Simulation summary

formula & space group & case & method & remark & result \\
\hline
(010) Rh$_{6}$Zn$_{5}$B surface & No. 71 & film thickness 8.9 Å & r²SCAN & - & DOS near E$_{F}$ (about ±0.2 eV) 0.562 states/eV per atom \\
(100) tetragonal MnRh$_{2}$Sb surface & - & film thickness 8.2 Å & HSE & - & DOS near E$_{F}$ (about ±0.2 eV) 0.310 states/eV per atom; degree of spin polarisation around E$_{F}$ 5.13 %; highest spin magnetic moment among all atomic sites 4.602 μB \\
(10$\bar{1}$0) Sc$_{2}$CoAl$_{3}$ surface & No. 194 & film thickness 13.6 Å & HSE & - & DOS near E$_{F}$ (about ±0.2 eV) 0.474 states/eV per atom \\
(001) Fe$_{2}$Pd$_{6}$Ag surface & No. 12 & film thickness 7.6 Å & LDA & - & DOS near E$_{F}$ (about ±0.2 eV) 0.792 states/eV per atom; degree of spin polarisation around E$_{F}$ -62.99 %; highest spin magnetic moment among all atomic sites 3.400 μB \\
silver(II,III) oxide (Ag$_{3}$O$_{4}$) & No. 14 & (010) surface, film thickness 4.6 Å & vdW-DF-C09 & - & DOS near E$_{F}$ (about ±0.2 eV) 0.872 states/eV per atom \\
(100) TaGeSb surface & No. 129 & film thickness 5.6 Å & HISS+SOC & - & DOS near E$_{F}$ (about ±0.2 eV) 0.539 states/eV per atom \\
LaRhGe & I41md & (110) surface, 12.2 Å film & r²SCAN+D3(BJ)-ATM+SOC & - & DOS near E$_{F}$ (about ±0.2 eV) 0.642 states/eV per atom \\
(100) WTiSiGe$_{3}$ surface & No. 5 & film thickness 6.3 Å & HSE & - & DOS near E$_{F}$ (about ±0.2 eV) 0.481 states/eV per atom \\
(110) RuPt surface & No. 123 & film thickness 9.5 Å & vdW-DF3-opt1 & - & DOS near E$_{F}$ (about ±0.2 eV) 1.422 states/eV per atom \\
Ra$_{2}$SrPtO$_{6}$ & No. 225 & - & r²SCAN & - & DOS near E$_{F}$ (about ±0.2 eV) 1.035 states/eV per atom \\
(110) Heusler GdCu$_{2}$In surface & - & film thickness 7.0 Å & PBEsol+SOC & - & DOS near E$_{F}$ (about ±0.2 eV) 0.878 states/eV per atom; highest spin magnetic moment among all atomic sites 6.775 μB; magnitude of the largest atomic orbital magnetic moment 0.149 μB \\
(101) AgCu$_{2}$ surface & No. 139 & film thickness 10.6 Å & r²SCAN & - & DOS near E$_{F}$ (about ±0.2 eV) 0.287 states/eV per atom \\
RhPd$_{5}$ & No. 123 & - & LDA & - & DOS near E$_{F}$ (about ±0.2 eV) 2.046 states/eV per atom \\
(110) MgZr$_{2}$Pt surface & No. 99 & film thickness 7.0 Å & r²SCAN & - & DOS near E$_{F}$ (about ±0.2 eV) 0.858 states/eV per atom \\
TaV$_{5}$C$_{4}$ & - & thin film exposing the (100) face, with a thickness of about 12 Å, orientation given in the ordered crystal's own axes & HISS+SOC & doubtful: the run may have ended in a false, metastable or unconverged electronic or spin state & DOS near E$_{F}$ (about ±0.2 eV) 0.340 states/eV per atom \\
(100) Pd$_{2}$InSb surface & No. 14 & film thickness 7.9 Å & vdW-DF3-opt1 & doubtful & DOS near E$_{F}$ (about ±0.2 eV) 0.456 states/eV per atom \\